Simulation summary

| Compound | Symmetry | Method | Result |
|---|---|---|---|
| Al4CaZr | F-43m | r²SCAN | reflection dip wavelength λ_dip 410 nm; reflectivity at the dip wavelength 53 % |
| layered alpha-AlLiO2 | - | r²SCAN | ⟨V_Bader⟩(Li) 2.8 Å^3; ⟨V_Bader⟩(Al) 3.1 Å^3; ⟨V_Bader⟩(O) 13.0 Å^3 |
| CaPd2Pt3 | P6/mmm | r²SCAN | Ca 3d projected DOS at the Fermi level (states/eV per Ca atom) 0.081; Pd 4d projected DOS at the Fermi level (states/eV per Pd atom) 0.51; Pt 5d projected DOS at the Fermi level (states/eV per Pt atom) 0.65 |
| Ti3NiIr2In2Al | Amm2 | r²SCAN | electron occupation of the 5s subshell per indium atom 1.1; DOS-weighted average of E − E_F over occupied In 5s states -6.58 eV; electron occupation of the 5p subshell per indium atom 2.5; DOS-weighted average of E − E_F over occupied In 5p states -3.44 eV; electron occupation of the 3p subshell per aluminum atom 2.4; DOS-weighted average of E − E_F over occupied Al 3p states -3.57 eV |
| SiTi2 | P63/mmc | r²SCAN | reflection dip wavelength λ_dip 400 nm; reflectivity at the dip wavelength 45 % |
| AuSn2Sr2Zn | P-6m2 | r²SCAN | Sr 4d projected DOS at the Fermi level (states/eV per Sr atom) 0.40; Au 5d projected DOS at the Fermi level (states/eV per Au atom) 0.19; Zn 3d projected DOS at the Fermi level (states/eV per Zn atom) 0.010; Sn 5s projected DOS at the Fermi level (states/eV per Sn atom) 0.013; Sn 5p projected DOS at the Fermi level (states/eV per Sn atom) 0.90 |
| ErSi2 | P6/mmm | r²SCAN | width of the hyperbolic frequency range 0.00 eV; interband ε_2 averaged over 800–2500 nm 32 |
| CaMg2O12S3 | P63/m | r²SCAN | electron occupation of the 3p subshell per sulfur atom 1.2; centre of gravity of the occupied S 3p states with respect to the top of the valence band -5.96 eV; electron occupation of the 2p subshell per oxygen atom 5.0; centre of gravity of the occupied O 2p states with respect to the top of the valence band -2.67 eV |